DFT results

According to r2SCAN+rVV10, Fe at the Ga position (Fe_Ga) in zinc-blende GaAs (No. 216) (1-in-16 replacement) (remark: doubtful) has a cell spin magnetic moment of 5 μB.